Calculated properties

Q: What does r2SCAN give for Sc incorporated on the Ca sublattice (Sc_Ca) in Al1 Ca4 Sn3 (C2/c, monoclinic) (1 in 16)?
A: The substitution energy is 0.7 eV.